1. RuMn$_{5}$ (Cmmm): r²SCAN d$_{NN}$(Mn–Mn) 2.65 Å, distance between the nearest manganese and ruthenium atoms 2.65 Å
2. Ga$_{3}$IrRh$_{2}$Ti$_{3}$ (P-62m): r²SCAN reflectance at 450 nm 47 %, reflectance at 550 nm 53 %, reflectance at 633 nm 50 %, reflectance at 650 nm 50 %